Q: What does r2SCAN + spin-orbit coupling give for electrons in eulytine (Bi$_{4}$Si$_{3}$O$_{12}$)?
A: The Seebeck coefficient S at T = 300 K and doping concentration 1e+18 cm⁻³ is -703 μV/K, the Seebeck coefficient S at T = 300 K and doping concentration 1e+19 cm⁻³ is -504 μV/K, the Seebeck coefficient S at T = 300 K and doping concentration 1e+20 cm⁻³ is -306 μV/K and the Seebeck coefficient S at T = 300 K and doping concentration 1e+21 cm⁻³ is -106 μV/K.

Q: What does HSE06 + spin-orbit coupling give for holes in TiGeTe6 (space group C2/m)?
A: The Seebeck coefficient S at T = 300 K and doping concentration 1e+18 cm⁻³ is 499 μV/K, the Seebeck coefficient S at T = 300 K and doping concentration 1e+19 cm⁻³ is 305 μV/K, the Seebeck coefficient S at T = 300 K and doping concentration 1e+20 cm⁻³ is 135 μV/K and the Seebeck coefficient S at T = 300 K and doping concentration 1e+21 cm⁻³ is -1 μV/K.

Q: What does HSE06 + spin-orbit coupling give for electrons in Sr$_{2}$Ti$_{3}$O$_{8}$ (space group C2/m, monoclinic)?
A: The Seebeck coefficient S at T = 300 K and doping concentration 1e+18 cm⁻³ is -706 μV/K, the Seebeck coefficient S at T = 300 K and doping concentration 1e+19 cm⁻³ is -508 μV/K, the Seebeck coefficient S at T = 300 K and doping concentration 1e+20 cm⁻³ is -311 μV/K and the Seebeck coefficient S at T = 300 K and doping concentration 1e+21 cm⁻³ is -126 μV/K.

Q: What does HSE06 + spin-orbit coupling give for holes in KAuO2 (space group Pmmm)?
A: The Seebeck coefficient S at T = 300 K and doping concentration 1e+18 cm⁻³ is 586 μV/K, the Seebeck coefficient S at T = 300 K and doping concentration 1e+19 cm⁻³ is 389 μV/K, the Seebeck coefficient S at T = 300 K and doping concentration 1e+20 cm⁻³ is 205 μV/K and the Seebeck coefficient S at T = 300 K and doping concentration 1e+21 cm⁻³ is 102 μV/K.

Task: estimate the r2SCAN + spin-orbit coupling result for holes in BaZn(BO$_{3}$)F (space group P-6, hexagonal).
Answer: Seebeck coefficient S at T = 300 K and doping concentration 1e+18 cm⁻³ 683 μV/K, Seebeck coefficient S at T = 300 K and doping concentration 1e+19 cm⁻³ 486 μV/K, Seebeck coefficient S at T = 300 K and doping concentration 1e+20 cm⁻³ 296 μV/K and Seebeck coefficient S at T = 300 K and doping concentration 1e+21 cm⁻³ 147 μV/K

Task: estimate the r2SCAN + spin-orbit coupling result for holes in Sc4Se5S (space group C2/m) (remark: The undoped crystal's own electrons and holes change the coefficient by 10 μV/K or more up to 10²⁰ per cm³ at 300 K, up to 10²⁰ at 600 K and up to 10²¹ at 900 K, and the second set's often at heavier doping and lower temperature too. Those values, of which some even have their sign reversed, hang on the overlap, and on giving electrons and holes the same relaxation time. r2SCAN can close a real gap. HSE06 gives these bands a gap of 0.40 eV).
Answer: Seebeck coefficient S at T = 300 K and doping concentration 1e+18 cm⁻³ -30 μV/K, Seebeck coefficient S at T = 300 K and doping concentration 1e+19 cm⁻³ -20 μV/K, Seebeck coefficient S at T = 300 K and doping concentration 1e+20 cm⁻³ 63 μV/K and Seebeck coefficient S at T = 300 K and doping concentration 1e+21 cm⁻³ 39 μV/K

Q: What does HSE06 + spin-orbit coupling give for electrons in SrLa3MgAlO8 (space group Amm2)?
A: The Seebeck coefficient S at T = 300 K and doping concentration 1e+18 cm⁻³ is -410 μV/K, the Seebeck coefficient S at T = 300 K and doping concentration 1e+19 cm⁻³ is -219 μV/K and the Seebeck coefficient S at T = 300 K and doping concentration 1e+20 cm⁻³ is -74 μV/K.

Task: estimate the r2SCAN + spin-orbit coupling result for electrons in BaCa(CO3)2 (space group P321).
Answer: Seebeck coefficient S at T = 300 K and doping concentration 1e+18 cm⁻³ -501 μV/K, Seebeck coefficient S at T = 300 K and doping concentration 1e+19 cm⁻³ -305 μV/K, Seebeck coefficient S at T = 300 K and doping concentration 1e+20 cm⁻³ -129 μV/K and Seebeck coefficient S at T = 300 K and doping concentration 1e+21 cm⁻³ -29 μV/K

Q: What does HSE06 + spin-orbit coupling give for electrons in Ba$_{3}$GeS$_{5}$ (space group Pnma, orthorhombic)?
A: The Seebeck coefficient S at T = 300 K and doping concentration 1e+18 cm⁻³ is -540 μV/K, the Seebeck coefficient S at T = 300 K and doping concentration 1e+19 cm⁻³ is -344 μV/K, the Seebeck coefficient S at T = 300 K and doping concentration 1e+20 cm⁻³ is -164 μV/K and the Seebeck coefficient S at T = 300 K and doping concentration 1e+21 cm⁻³ is -38 μV/K.

Task: estimate the r2SCAN + spin-orbit coupling result for electrons in the conduction band of cubic Cu4 Dy1 In1 (space group No. 216) (remark: The undoped crystal's own electrons and holes change the coefficient by 10 μV/K or more up to 10²⁰ per cm³ at 300 K, up to 10²⁰ at 600 K and up to 10²⁰ at 900 K, and the second set's often at heavier doping and lower temperature too. Those values, of which some even have their sign reversed, hang on the overlap, and on giving electrons and holes the same relaxation time. r2SCAN can close a real gap. In the DFT code and without spin-orbit coupling, HSE06 gives these bands no gap).
Answer: Seebeck coefficient S at T = 300 K and doping concentration 1e+18 cm⁻³ 15 μV/K, Seebeck coefficient S at T = 300 K and doping concentration 1e+19 cm⁻³ 13 μV/K, Seebeck coefficient S at T = 300 K and doping concentration 1e+20 cm⁻³ -11 μV/K and Seebeck coefficient S at T = 300 K and doping concentration 1e+21 cm⁻³ -28 μV/K

Q: What does HSE06 + spin-orbit coupling give for electrons in BaP$_{10}$ (space group Cmc2$_{1}$, orthorhombic)?
A: The Seebeck coefficient S at T = 300 K and doping concentration 1e+18 cm⁻³ is -635 μV/K, the Seebeck coefficient S at T = 300 K and doping concentration 1e+19 cm⁻³ is -437 μV/K, the Seebeck coefficient S at T = 300 K and doping concentration 1e+20 cm⁻³ is -244 μV/K and the Seebeck coefficient S at T = 300 K and doping concentration 1e+21 cm⁻³ is -82 μV/K.

Q: What does r2SCAN + spin-orbit coupling give for holes in antiperovskite Y$_{3}$AlC (remark: The undoped crystal's own electrons and holes change the coefficient by 10 μV/K or more up to 10²⁰ per cm³ at 300 K, up to 10²¹ at 600 K and up to 10²¹ at 900 K, and the second set's often at heavier doping and lower temperature too. Those values, of which some even have their sign reversed, hang on the overlap, and on giving electrons and holes the same relaxation time. r2SCAN can close a real gap. HSE06 gives these bands no gap)?
A: The Seebeck coefficient S at T = 300 K and doping concentration 1e+18 cm⁻³ is -34 μV/K, the Seebeck coefficient S at T = 300 K and doping concentration 1e+19 cm⁻³ is -32 μV/K, the Seebeck coefficient S at T = 300 K and doping concentration 1e+20 cm⁻³ is -7 μV/K and the Seebeck coefficient S at T = 300 K and doping concentration 1e+21 cm⁻³ is 50 μV/K.